{"formula": "XeF2", "sg": "I4/mmm", "case": "at 2 GPa", "xc": "DSH+SOC", "calculated bandgap [eV]": 6.4}
{"formula": "Mg5PdZn", "sg": "P4/mmm", "xc": "HSE06 hybrid DFT", "lowest ω_opt(Γ) (< 0 if imaginary) [cm⁻¹]": 96.87}
{"formula": "Ba2CaB2O6", "sg": "C2/m", "xc": "r2SCAN+D4", "total (electronic + ionic) dielectric constant": 11}
{"formula": "Y2Sc3AgSe8", "sg": "R3m", "xc": "HSE06 hybrid DFT", "calculated bandgap [eV]": 2.3}
{"formula": "RbNaTe", "sg": "P4/nmm", "xc": "DFT (PBEsol)", "stiffness matrix element C33 [GPa]": 26.17, "stiffness matrix element C44 [GPa]": 8.18, "ν_VRH": 0.278, "longitudinal wave speed cL in a polycrystal [km s⁻¹]": 2.858, "polycrystalline transverse sound velocity [km s⁻¹]": 1.586, "θD from elastic constants [K]": 158.8}
{"formula": "Pb2Sn2HgSe5", "sg": "Cm", "case": "on the lattice of Pb2Sn2HgS5", "xc": "r2SCAN meta-GGA", "lowest ω_opt(Γ) (< 0 if imaginary) [cm⁻¹]": 30.05}
{"formula": "hexagonal Ti3Sn", "xc": "DFT (PBEsol)", "E_f [eV per atom]": -0.4}
{"formula": "Ag2SiS3", "sg": "Cc", "case": "-1% uniaxial strain along [010]", "xc": "MS0", "calculated bandgap [eV]": 1.8}
{"formula": "CdAl4P4Se", "sg": "R3m", "xc": "WC", "calculated Eg^dir [eV]": 2.032}
{"formula": "MgY3C", "sg": "Pm-3m", "xc": "PET-OMAD-S (machine-learned potential)", "remark": "without LO-TO splitting", "top zone-centre optical mode [cm⁻¹]": 280}
{"formula": "CsHgBiBr3Cl3", "sg": "P1", "xc": "r2SCAN+D4", "⟨ε∞⟩": 3.104, "n_avg (long-wavelength limit, mean over directions)": 1.762}
{"formula": "Au4CuAl", "sg": "Cmmm", "xc": "r2SCAN meta-GGA", "ρ [g/cc]": 15.22, "mean nearest-neighbor separation [angstrom]": 2.682, "cell parameter a [angstrom]": 4.127, "lattice parameter b [angstrom]": 11.26, "c-axis length [angstrom]": 4.123, "mean bond length between the Al site and its 12 nearest neighbours [angstrom]": 2.763}
{"formula": "EuLaPt2Zn2", "sg": "P-3m1", "xc": "HSE06 hybrid DFT", "total magnetic moment per atom [μB per atom]": 1.2}
{"formula": "Sc2WB6", "sg": "P6/mmm", "xc": "DFT-LDA", "volume [Å3/atom]": 9}
{"formula": "Ga2AlP2As", "sg": "I-4m2", "xc": "MN15-L", "calculated bandgap [eV]": 1.7}
{"formula": "MgNbCo2", "sg": "P4/mmm", "case": "on the lattice of MgNbPt2", "xc": "AM05", "calculated bandgap [eV]": 0.0}